one-shot HSE06 on r²SCAN+rVV10 orbitals and geometries predicts that a freestanding Hf0.5Zr0.5O2 membrane with (111) faces and 4 cation layers, derived from the polar oIII polymorph (Pca2_1) (polar axis c, Hf and Zr in alternate planes, 1×2 cell, with 1 × (O²⁻ added on the positive face and O²⁻ taken off on the negative face) per 91 Å² cell) (remark: this method missed its lab check; the k-mesh can miss a band edge) has an ionization energy from the bulk VBM at the positive polar surface of 8.07 eV and a depth of the bulk valence band maximum below the vacuum level of the negative polar face of 7.89 eV.
one-shot HSE06 on r²SCAN+rVV10 orbitals and geometries predicts that a free-standing (110) film of 4 cation layers cut from tetragonal (P42/nmc) HfO2 (indexed on a 3.6 × 3.6 × 5.2 Å cell, in-plane lattice relaxed, with areas as cut, bare, held to its symmetry) (remark: this method missed its lab check; keeps its phase only while its symmetry is held; the k-mesh can miss a band edge) has an ionization energy from the bulk VBM averaged over both surfaces of 9.15 eV.
r²SCAN+rVV10 gives an antipolar Pbca ZrO2 (100) slab in vacuum (6 cation layers) (indexed on a 10.1 × 5.3 × 5.1 Å cell, with 4 H2O taken up on each face per 27 Å² cell) (remark: not checked against measurements; some molecules are loosely bound and turn easily; sensitive to the arrangement of H; the k-mesh can miss a band edge) an ionisation energy I (mean of top and bottom faces) of 7.76 eV, an electron affinity referenced to the mean vacuum level of the two surfaces of 3.47 eV and a calculated band-gap energy (counting any surface states) of 4.30 eV.
r²SCAN+rVV10 predicts that a free-standing slab model of the anatase (I41/amd) TiO2 (100) surface containing 8 cation layers (2×1 cell, with 4 HCl taken up on each face per 72 Å² cell) (remark: not checked against measurements; sensitive to the arrangement of H; the k-mesh can miss a band edge) has an ionisation energy I (mean of top and bottom faces) of 7.89 eV, an electron affinity referenced to the mean vacuum level of the two surfaces of 5.67 eV and a calculated band-gap energy (counting any surface states) of 2.22 eV.